Compound; Space group; System; Method; Remark; [ρ(B) − ρ(0)]/ρ(0) (orbital, B ⊥ J, mean of three axes, Bλ = 100 T nm) [%]; [ρ(B) − ρ(0)]/ρ(0) (orbital, B ⊥ J, mean of three axes, Bλ = 1000 T nm) [%]; Orbital Δρ/ρ (B ∥ I, three-axis average, Bℓ = 100 T nm) [%]; Orbital Δρ/ρ (B ∥ I, three-axis average, Bℓ = 1000 T nm) [%]
SrZn5; P6/mmm, No. 191; structure optimized with r2SCAN; PBEsol + Boltzmann transport with a constant mean free path; not checked against measurements; 2.8; 61; 1.1; 18
KZrS2; R-3m, No. 166; structure optimized with r2SCAN; LAK + Boltzmann transport with a constant mean free path; "not checked against measurements; the lattice has imaginary phonons at 295 K in one or more functionals"; 0.28; 19; 0.088; 6.4
half-Heusler MgAuSn; -; structure optimized with r2SCAN; HSE06 + Boltzmann transport with a constant mean free path; not checked against measurements; 0.76; 23; 0.92; 20
Re2C; P63/mmc, No. 194; structure optimized with r2SCAN; r2SCAN + spin-orbit coupling + Boltzmann transport with a constant mean free path; not checked against measurements; 0.14; 7.9; 0.041; 2.6
Li2IrGa; F-43m; r2SCAN structure; HSE06 + Boltzmann transport with a constant mean free path; not checked against measurements; 0.56; 20; 0.23; 5.4
La3Al; Pm-3m, No. 221; structure optimized with r2SCAN; LAK + Boltzmann transport with a constant mean free path; "not checked against measurements; the lattice has imaginary phonons at 295 K in one or more functionals"; 1.6; 33; 1.0; 18
La3ZrSb5; P63/mcm; r2SCAN structure; HSE06 + Boltzmann transport with a constant mean free path; "not checked against measurements; without dispersion, so weakly bound layers or chains may lie too far apart"; 3.4; 56; 2.1; 27
SnP3; R-3m; r2SCAN structure; LAK + Boltzmann transport with a constant mean free path; not checked against measurements; 0.40; 18; 0.26; 14